Computed values

formula & symmetry & system & functional & work function [eV] \\
\hline
Ba₁₀Bi₄O₃ & I4/mmm & (101) slab, outermost layer BaO, subsurface Ba, BaO and Ba & r2SCAN+rVV10 & 2.45 \\